| Formula | Space group | Theory | Remark | ΔE$_f$ [eV/atom] |
|---|---|---|---|---|
| SrHfP2O8 | P-3 | DFT-LDA | doubtful: it includes the strain energy of another functional's geometry | -3.17 |
| CoCu4In7 | Cmm2 | r²SCAN | - | 0.08 |
| In$_3$ZnCo$_4$ | P4/mmm | HSE | - | 0.37 |
| Cd$_3$BeTe$_3$S | R3m | DFT-LDA | doubtful: it includes the strain energy of another functional's geometry | -0.39 |